First-principles data

Compound  Space group  Case  Method  Remark  Result
ZnTe(110) (F-43m)/HfO2(110) (Pca21)  -  -  r²SCAN+rVV10 with HSE06 band edges  -  valence offset (film less substrate) 3.27 eV; conduction offset (film less substrate) -0.733 eV
wurtsalt ZnZrN2  P3m1  partner: Ag(111), face: (1 0 2)  r2SCAN  -  work of adhesion to Ag(111) by r2SCAN 0.91 J/m²; wetting ratio with Ag(111) by r2SCAN 0.50
Ga4AlAs5  R3m  -  r²SCAN+rVV10  -  volume 22.5 Å³/atom
TiSi2(111) (Fddd) on an Y3Ge4(001) (Cmcm) substrate, fit 2  -  -  r²SCAN+rVV10  -  work of separation 1.98 J/m²; shortest distance across 2.44 Å; contact potential 1.60 eV
GaNb on top of HfSiO4  -  -  r²SCAN with HSE06 band edges  a learned potential made the glass; doubtful  hole barrier 4.39 eV
InTe(111) (Fm-3m) on a GdTaO4(001) (P2/c) substrate  -  -  r²SCAN+rVV10  -  shortest distance across 2.37 Å; interface dipole -0.101 eV
Fm-3m Al(111) on P4/mmm TiAl(101), fit 3  -  -  r²SCAN+rVV10  -  work of separation 2.76 J/m²; shortest distance across 2.58 Å; contact potential -0.265 eV
P-3m1 Co2AlSi2(11-20) on F-43m BP(110)  -  -  r²SCAN+rVV10  -  shortest distance across 2.17 Å; interface dipole -0.331 eV